- Fr2VAs2 (Ibam): r2SCAN+rVV10 volume 37 Å³ per atom